First-principles data

Formula, Functional, Result
"Si0.5Ge0.5/amorphous Ti0.50(Si,Ge)0.50 interface (sample 12) with As in place of Si at site 2 of layer 3 (neighboring atoms: 2 Ge and 2 Si)", "HSE06 (our DFT code, unrelaxed)", ΔE_seg (bulk reference) -0.693 eV; shift in the Schottky barrier for electrons -1.07 eV
"Se_Si in the film at the a-Ti0.50Si0.50/Si interface (wide sample 5, site 14, coordination: 5 Ti, 3 Si)", HSE06 with spin–orbit coupling, ΔE_seg (bulk reference) -1.58 eV; shift in the Schottky barrier for electrons -0.0033 eV
"P for Si in plane 2 (site 1, with 1 Ge and 3 Si as neighbours) at a contact of amorphous Ti0.50(Si,Ge)0.50 on Si0.5Ge0.5, sample 1", "r2SCAN (VASP, relaxed)", ΔE_seg (bulk reference) -0.594 eV; shift in the Schottky barrier for electrons -0.245 eV; change in volume relative to the undoped structure 0.910 Å3
substitutional S on Si site 12 (7 Ti neighbors) in the amorphous Ti0.50Si0.50 contact film on Si (sample 13), HSE06 with spin–orbit coupling, ΔE_seg (bulk reference) -2.88 eV; shift in the Schottky barrier for electrons 0.068 eV
"a-Ti0.33Si0.67/Si interface model 4 with In_Si in plane 2 (site 2, 4 Si in the first shell)", "PET-MAD (a learned potential, unrelaxed)", ΔE_seg (bulk reference) -0.078 eV
sample 1 of silicon contacted by amorphous Ti0.50Si0.50 with the Si atom at site 4 of plane 2 (adjacent to 2 Ti and 4 Si) replaced by Ga, "r2SCAN (VASP, relaxed)", ΔE_seg (bulk reference) -1.33 eV; shift in the Schottky barrier for electrons 0.0477 eV; change in volume relative to the undoped structure 0.111 Å3
"sample 22 of the junction between amorphous Ti0.50Si0.50 and the underlying Si with one P atom in an interstice of the film (site 3, coordination shell of 1 Ti and 6 Si)", HSE06 with spin–orbit coupling, ΔE_seg (bulk reference) -0.545 eV; shift in the Schottky barrier for electrons -0.119 eV
"B for Ge in plane 1 (site 5, with 4 Ti and 2 Ge as neighbours) at a contact of amorphous Ti0.50(Si,Ge)0.50 on Si0.5Ge0.5, wide sample 9", HSE06 with spin–orbit coupling, ΔE_seg (bulk reference) 0.228 eV; shift in the Schottky barrier for electrons 0.0834 eV
"Ga for Si in the film (site 7, with 4 Ti, 2 Ge and 2 Si as neighbours) at a contact of amorphous Ti0.33(Si,Ge)0.67 on Si0.5Ge0.5, sample 4", "r2SCAN (VASP, relaxed)", ΔE_seg (bulk reference) -0.429 eV; shift in the Schottky barrier for electrons 0.00746 eV; change in volume relative to the undoped structure 2.05 Å3
"P for Si in plane 2 (site 2, with 1 Zr and 4 Si as neighbours) at a contact of amorphous Zr0.50Si0.50 on Si, sample 2", "r2SCAN (our DFT code, unrelaxed)", ΔE_seg (bulk reference) -0.477 eV; shift in the Schottky barrier for electrons -0.252 eV
"a-Co0.50Si0.50/Si interface model 2 with As_Si in plane 4 (site 2, 4 Si in the first shell)", "r2SCAN (VASP, relaxed)", ΔE_seg (bulk reference) -0.634 eV; shift in the Schottky barrier for electrons -0.842 eV; change in volume relative to the undoped structure 2.50 Å3
"B for Si in plane 3 (site 1, with 4 Si as neighbours) at a contact of amorphous Ti0.50Si0.50 on Si, sample 27", "r2SCAN (our DFT code, unrelaxed)", ΔE_seg (bulk reference) -0.726 eV; shift in the Schottky barrier for electrons 0.365 eV
"Sb-for-Ge substitution at plane 4, site 3 (1 Ge + 3 Si coordination) in a-Ti0.50(Si,Ge)0.50-on-Si0.5Ge0.5 contact sample 4", HSE06 with spin–orbit coupling, ΔE_seg (bulk reference) -0.494 eV; shift in the Schottky barrier for electrons -0.519 eV
interstitial carbon occupying a film void with no near neighbours (site 1) in model 4 of the amorphous Ti0.33Si0.67-on-silicon contact, HSE06 with spin–orbit coupling, ΔE_seg (bulk reference) 0.756 eV; shift in the Schottky barrier for electrons -0.0948 eV
"substitutional Se on Ge site 19 (7 Ti and 1 Si neighbors) in the amorphous Ti0.50(Si,Ge)0.50 contact film on Si0.5Ge0.5 (wide sample 4)", "r2SCAN (VASP, relaxed)", ΔE_seg (bulk reference) -2.48 eV; shift in the Schottky barrier for electrons -0.00984 eV; change in volume relative to the undoped structure -3.07 Å3
"a-Co0.50Si0.50/Si interface model 3 with Ga_Si in plane 3 (site 4, 4 Si in the first shell)", "r2SCAN (VASP, unrelaxed)", ΔE_seg (bulk reference) -0.306 eV; shift in the Schottky barrier for electrons 0.534 eV
interstitial boron occupying a film void with no near neighbours (site 1) in model 3 of the amorphous Hf0.50Si0.50-on-silicon contact, "PET-MAD (a learned potential, unrelaxed)", ΔE_seg (bulk reference) 1.47 eV
"a-Pt0.50Si0.50/Si interface model 3 with Sn_Si in plane 4 (site 1, 4 Si in the first shell)", "PET-MAD (a learned potential, unrelaxed)", ΔE_seg (bulk reference) 0.0229 eV
sample 9 of silicon contacted by amorphous Ti0.50Si0.50 with the Si atom at site 1 of plane 2 (adjacent to 2 Ti and 4 Si) replaced by Al, "PET-MAD (a learned potential, unrelaxed)", ΔE_seg (bulk reference) -0.548 eV
"Sn-doped a-Ti0.62Si0.38/Si contact (sample 3, dopant on Si site 9 in the film, coordination 7 Ti + 2 Si)", "r2SCAN (VASP, relaxed, spin orbit: False)", ΔE_seg (bulk reference) 0.725 eV; shift in the Schottky barrier for electrons 0.337 eV; change in volume relative to the undoped structure 16.6 Å3
"Sb for Si in plane 3 (site 4, with 4 Si as neighbours) at a contact of amorphous Ti0.50Si0.50 on Si, sample 14", "HSE06 (our DFT code, unrelaxed)", ΔE_seg (bulk reference) -0.618 eV; shift in the Schottky barrier for electrons -0.415 eV
"a-Ti0.50Ge0.50/Ge interface model 1 with C_Ge in plane 2 (site 2, 4 Ge in the first shell)", "PET-MAD (a learned potential, unrelaxed)", ΔE_seg (bulk reference) 0.154 eV
"substitutional Al_Si on the film side of the a-Ti0.50(Si,Ge)0.50/Si0.5Ge0.5 interface (wide sample 3, site 11, coordination: 7 Ti + 3 Si)", "HSE06 (our DFT code, unrelaxed)", ΔE_seg (bulk reference) -1.02 eV; shift in the Schottky barrier for electrons 0.0544 eV
"In_Ge substitutional defect with 1 Ti, 1 Ge and 3 Si nearest neighbors at site 4 in plane 3 of Si0.5Ge0.5/a-Ti0.33(Si,Ge)0.67 interface sample 4", "r2SCAN (VASP, relaxed, spin orbit: False)", ΔE_seg (bulk reference) -0.565 eV; shift in the Schottky barrier for electrons 0.437 eV; change in volume relative to the undoped structure 6.50 Å3